Computed values

Formula; Symmetry; Functional; Result
C16H36N4NiO4P2S4; P-1; r2SCAN+rVV10; "mean Bader basin volume (N) 15.3 Å³; mean Bader basin volume (H) 6.8 Å³; mean Bader basin volume (Ni) 15.0 Å³; mean Bader basin volume (C) 8.6 Å³; mean Bader basin volume (P) 4.4 Å³; mean Bader basin volume (O) 14.5 Å³"
CdFe2AsO4; C2/c; r2SCAN+U; "mean Bader basin volume (Cd) 13.7 Å³; mean Bader basin volume (Fe) 10.0 Å³; mean Bader basin volume (As) 15.2 Å³; mean Bader basin volume (O) 11.8 Å³"
W2AlB; P63/mmc; DFT-r2SCAN; "mean Bader basin volume (W) 17.4 Å³; mean Bader basin volume (Al) 10.7 Å³; mean Bader basin volume (B) 8.7 Å³"
TiNiIr; P63/mmc; DFT-r2SCAN; "mean Bader basin volume (Ti) 8.7 Å³; mean Bader basin volume (Ni) 12.1 Å³; mean Bader basin volume (Ir) 18.8 Å³"
KGaPaBr6; P-31c; r2SCAN+rVV10; "mean Bader basin volume (K) 22.4 Å³; mean Bader basin volume (Ga) 23.8 Å³; mean Bader basin volume (Pa) 20.9 Å³; mean Bader basin volume (Br) 42.9 Å³"
InGaSe3; P61; r2SCAN+rVV10; "mean Bader basin volume (In) 19.3 Å³; mean Bader basin volume (Ga) 14.4 Å³; mean Bader basin volume (Se) 33.0 Å³"
GdAlO3 perovskite; Pnma; DFT-r2SCAN; "mean Bader basin volume (Gd) 13.5 Å³; mean Bader basin volume (Al) 3.1 Å³; mean Bader basin volume (O) 11.8 Å³"
ZrNi4Al8; I4/mmm; DFT-r2SCAN; "mean Bader basin volume (Zr) 15.4 Å³; mean Bader basin volume (Ni) 20.8 Å³; mean Bader basin volume (Al) 10.0 Å³"
Sr3Fe2ZrO9; P-3m1; r2SCAN+U; "mean Bader basin volume (Sr) 15.8 Å³; mean Bader basin volume (Fe) 6.7 Å³; mean Bader basin volume (Zr) 9.5 Å³; mean Bader basin volume (O) 12.6 Å³"
Pd4Au3Zn; I4/mmm; DFT-r2SCAN; "mean Bader basin volume (Pd) 15.5 Å³; mean Bader basin volume (Au) 17.5 Å³; mean Bader basin volume (Zn) 11.3 Å³"
La5Pd5Ag2; C2/m; DFT-r2SCAN; "mean Bader basin volume (La) 23.2 Å³; mean Bader basin volume (Pd) 27.0 Å³; mean Bader basin volume (Ag) 23.5 Å³"
Sr2HIO6; P1; DFT-r2SCAN; "mean Bader basin volume (Sr) 16.8 Å³; mean Bader basin volume (H) 2.0 Å³; mean Bader basin volume (I) 8.5 Å³; mean Bader basin volume (O) 14.7 Å³"
Sr2Cu2Ga; Immm; DFT-r2SCAN; "mean Bader basin volume (Sr) 21.4 Å³; mean Bader basin volume (Cu) 24.5 Å³; mean Bader basin volume (Ga) 28.9 Å³"
Lu5Sn3; P63/mcm; DFT-r2SCAN; "mean Bader basin volume (Lu) 19.2 Å³; mean Bader basin volume (Sn) 37.7 Å³"
C4H10CdCl4F6N2; C2/c; r2SCAN+rVV10; "mean Bader basin volume (N) 12.8 Å³; mean Bader basin volume (H) 4.0 Å³; mean Bader basin volume (Cd) 15.6 Å³; mean Bader basin volume (C) 5.6 Å³; mean Bader basin volume (Cl) 31.3 Å³; mean Bader basin volume (F) 15.2 Å³"
Mg4AlB10; P6/mmm; DFT-r2SCAN; "mean Bader basin volume (Mg) 4.9 Å³; mean Bader basin volume (Al) 4.1 Å³; mean Bader basin volume (B) 11.6 Å³"
Ni2TiGa; P63/mmc; DFT-r2SCAN; "mean Bader basin volume (Ni) 13.6 Å³; mean Bader basin volume (Ti) 10.1 Å³; mean Bader basin volume (Ga) 14.7 Å³"
WCoNi2; Cmcm; DFT-r2SCAN; "mean Bader basin volume (W) 13.4 Å³; mean Bader basin volume (Co) 10.8 Å³; mean Bader basin volume (Ni) 11.0 Å³"
Ag2AuZn8; C2/m; DFT-r2SCAN; "mean Bader basin volume (Ag) 19.3 Å³; mean Bader basin volume (Au) 23.2 Å³; mean Bader basin volume (Zn) 14.4 Å³"
Ag2HF3; P-1; DFT-r2SCAN; "mean Bader basin volume (Ag) 17.8 Å³; mean Bader basin volume (H) 0.8 Å³; mean Bader basin volume (F) 13.1 Å³"
Ba8Au5; C2/m; DFT-r2SCAN; "mean Bader basin volume (Ba) 44.1 Å³; mean Bader basin volume (Au) 48.8 Å³"
Tl2PuBr6; P-31m; r2SCAN+rVV10; "mean Bader basin volume (Tl) 32.9 Å³; mean Bader basin volume (Pu) 19.3 Å³; mean Bader basin volume (Br) 39.8 Å³"
Bi2VO5; Ama2; r2SCAN+U; "mean Bader basin volume (Bi) 18.4 Å³; mean Bader basin volume (V) 8.5 Å³; mean Bader basin volume (O) 13.4 Å³"
AcNiOsO6; P312; r2SCAN+U; "mean Bader basin volume (Ni) 8.5 Å³; mean Bader basin volume (Ac) 22.6 Å³; mean Bader basin volume (Os) 9.5 Å³; mean Bader basin volume (O) 13.9 Å³"
KCdMnCl6; C2/c; r2SCAN+U+rVV10; "mean Bader basin volume (K) 21.6 Å³; mean Bader basin volume (Cd) 16.0 Å³; mean Bader basin volume (Mn) 9.6 Å³; mean Bader basin volume (Cl) 32.1 Å³"
Nd2CoMnO6; P21/c; r2SCAN+U; "mean Bader basin volume (Nd) 15.6 Å³; mean Bader basin volume (Co) 8.3 Å³; mean Bader basin volume (Mn) 6.6 Å³; mean Bader basin volume (O) 11.6 Å³"
Pd5Ga2Al; Pbam; DFT-r2SCAN; "mean Bader basin volume (Pd) 17.2 Å³; mean Bader basin volume (Ga) 11.9 Å³; mean Bader basin volume (Al) 5.8 Å³"
K2AuPO4; P21/m; DFT-r2SCAN; "mean Bader basin volume (K) 19.7 Å³; mean Bader basin volume (Au) 26.7 Å³; mean Bader basin volume (P) 2.9 Å³; mean Bader basin volume (O) 16.6 Å³"
Sr2Pd4AlGe3; P-4m2; DFT-r2SCAN; "mean Bader basin volume (Sr) 18.1 Å³; mean Bader basin volume (Pd) 23.2 Å³; mean Bader basin volume (Al) 10.5 Å³; mean Bader basin volume (Ge) 19.3 Å³"
Ta2S; P4/nmm; r2SCAN+rVV10; "mean Bader basin volume (Ta) 15.9 Å³; mean Bader basin volume (S) 19.0 Å³"
TlPb2InCl8; P2/m; r2SCAN+rVV10; "mean Bader basin volume (Tl) 31.2 Å³; mean Bader basin volume (Pb) 25.1 Å³; mean Bader basin volume (In) 13.7 Å³; mean Bader basin volume (Cl) 32.6 Å³"
Ba4ZnIr2O10; Cmc21; DFT-r2SCAN; "mean Bader basin volume (Ba) 23.1 Å³; mean Bader basin volume (Zn) 9.1 Å³; mean Bader basin volume (Ir) 11.1 Å³; mean Bader basin volume (O) 13.4 Å³"